compound; case; theory; remark; result
bare α-Al2O3(0001) slab; ordered monolayer of the sulfonic acid C12H26O3S (R-SO3H → RSO3* + H*, R = dodecyl, H* on a surface anion), 3.41 molecules per nm², 2 per cell; rev-vdW-DF2; "this kind of calculation missed its lab check; such changes were mostly too negative"; ΔΦ (vacuum level shift, no band bending) -0.14 eV
bare Cu(111); ordered monolayer of the phosphonic acid C11H23O3P (R-PO(OH)2 → RPO3H* + ½ H2, R = undec-10-enyl), 5.21 molecules per nm², 2 per cell; r²SCAN+rVV10 on rev-vdW-DF2 geometries; "this kind of calculation missed its lab check; such changes were mostly too negative"; work function shift relative to the uncoated surface -0.73 eV